Calculations on the reaction CHCHCHCHC* → CHCHCHC* + CH* on Al/Cu-terminated η2-CuAl(001) (axes b < c < a) with rev-vdW-DF2 yield a stretched C–C distance of the dissociating bond in the transition state of 2.57 Å, a ν‡ (magnitude of the imaginary frequency, fixed slab) of 110 1/cm, a net Bader charge of the adsorbate at the transition state of -3.55 e and a ZPE difference between transition state and initial state of -0.13 eV.

Calculations on C2H4(a) → 2 CH2(a) over Ir(100) with rev-vdW-DF2 yield a stretched C–C distance of the dissociating bond in the transition state of 1.98 Å, a ν‡ (magnitude of the imaginary frequency, fixed slab) of 527 1/cm, a net Bader charge of the adsorbate at the transition state of -0.27 e and a ZPE difference between transition state and initial state of -0.11 eV.

Calculations on ring-opening reaction of cyclo[CCCHCH2CHCCHCH]* to adsorbed CCHCH2CHCCHCHC over Pt(111) with rev-vdW-DF2 yield a stretched C–C distance of the dissociating bond in the transition state of 1.98 Å, a ν‡ (magnitude of the imaginary frequency, fixed slab) of 550 1/cm, a net Bader charge of the adsorbate at the transition state of -0.24 e and a ZPE difference between transition state and initial state of -0.06 eV.